Calculated properties

At the MACE-MPA-0 (machine-learned potential) level, Co₂NiPd₅ [P2/m] shows a volume per atom of 14.0 Å3/atom. According to r2SCAN+D3(BJ)-ATM, a Ge dopant on an In site (site 1 of 2) in InGaAs₂ [I-42m] (on 1 of 8 sublattice sites) (remark: doubtful: it includes the strain energy of another functional's geometry) has a ΔE_sub of 1.32 eV. According to AM05, BaSrSnGeN₄ [I-4] has a hole effective mass (harmonic mean over directions) of 1.031 m_0 and a ΔH_mix relative to BaSrSn₂N₄ (I-4) and BaSrGe₂N₄ (I-4) of 17.08 meV atom⁻¹. According to PBEsol, the (010) surface of Ta2Rh3 [Fdd2] (13.1 Å film) has a WF of 4.58 eV. According to r2SCAN+rVV10, a nanosheet of MnCoSe₂ [P-4m2] (1-layer-thick film) has an electronic density of states near the Fermi level (within about 0.2 eV) of 0.760 states/eV per atom, a spin polarisation in the vicinity of the Fermi level of -8.52 % and a largest atomic spin magnetic moment of 3.759 μ_B. At the PBEsol level, CaMg₆Zn₆ [P6/mmm] shows an electronic density of states near the Fermi level (within about 0.4 eV) of 0.307 states/eV per atom, a Voigt–Reuss–Hill shear modulus of 35.38 GPa, a Young's modulus (Voigt–Reuss–Hill average) of 87.03 GPa, an elastic stiffness c11 of 102.1 GPa, an elastic stiffness c12 of 36.49 GPa and an elastic stiffness c13 of 21.92 GPa. According to EAM (force field), FeCo₃Pd₃ [Imm2] has a B0 of 182 GPa. According to r2SCAN, a Sc dopant on a Ti site (3-fold site) in Hf₂Ti₃Al₂C₃ [R-3m] (on 1 of 12 sublattice sites) has a ΔE_sub of 0.41 eV. According to r2SCAN, the (110) surface of Pd4In3Al [P4/mmm] (11.1 Å film) has a mean nearest-neighbor separation of 2.693 Å, a film thickness measured between the outermost atomic centers of 9.399 Å and a minimum nearest-neighbour distance of 2.523 Å. According to OFR2, AlB₂ [P6/mmm] has an electronic density of states near the Fermi level (within about 0.4 eV) of 0.128 states/eV per atom. According to r2SCAN-L, neutral C at an interstitial site in SrMgCu₂ [P6₃/mmc] (32-atom host supercell) has an electronic density of states near the Fermi level (within about 0.4 eV) of 0.473 states/eV per atom. According to vdW-DF3-opt1, the (010) surface of Sc2CuGe2 [C2/m] (8.1 Å film) has a calculated energy gap of 0.00 eV.